Formula  System  Functional  Result
second intermediate in the aqueous oxidation of the Si-Sb bond of SiH2(OH)-SbH2 (a cluster model of antimony-doped silicon) by H2O2 with F⁻  3 further explicit waters, etchant at 1 mol/L, its parts already together, multistep oxidation; at this point: with the bond broken and a new group on the center  ωB97M-V/SMD//B3LYP-D4  intrinsic atomic orbital charge on the central Si 1.38 e; intrinsic atomic orbital charge on the leaving Sb -0.54 e
the second transition state in the aqueous cleavage of the Si-Ge bond of Si(GeH3)(SiH3)(OH)-GeH3 (a cluster model of SiGe) by water  3 further explicit waters, in pure water, direct path with no adduct; at this point: 2 H transfers  ωB97M-V/SMD//B3LYP-D4  intrinsic atomic orbital charge on the central Si 1.10 e; intrinsic atomic orbital charge on the leaving Ge -0.11 e
fourth transition state in the aqueous cleavage of the Si-Si bond of SiHF-Si on an edge of a ten-atom cage cut from silicon and capped with H, as on a (100) face (a cluster model of silicon) by NH2O⁻  3 further explicit waters, etchant at 1 mol/L, associative path; at this point: H transfer  ωB97M-V/SMD//B3LYP-D4  intrinsic atomic orbital charge on the central Si 1.32 e; intrinsic atomic orbital charge on the leaving Si -0.17 e
the second intermediate in the aqueous cleavage of the Si-Si bond of Si(OH)3-SiH(SiH3)2 (a cluster model of silicon) by OH⁻  3 further explicit waters, etchant at 1 mol/L, associative path; at this point: with the bond broken and a new group on the center  ωB97M-V/SMD//B3LYP-D4  intrinsic atomic orbital charge on the central Si 1.93 e; intrinsic atomic orbital charge on the leaving Si -0.43 e
transition state 3 for the OH⁻-mediated scission of the Si–Si bond in SiH(SiH3)2–SiH3 (model cluster for Si) in water  4 further explicit waters, etchant at 1 mol/L, associative path; at this point: H transfer  ωB97M-V/SMD//B3LYP-D4  intrinsic atomic orbital charge on the central Si 0.67 e; intrinsic atomic orbital charge on the leaving Si -0.06 e